With rev-vdW-DF2//r2SCAN+rVV10, we obtain for bis(cyclopentadienyl)ruthenium adsorbed on non-crystalline SiO$_2$ with 4.1 surface OH groups per square nanometer (1.45 nm² supercell) (remark: not checked against measurements; one patch of a glass that a learned potential made; the slab has a lower form) a molecular adsorption energy (negative if bound) of -0.93 eV.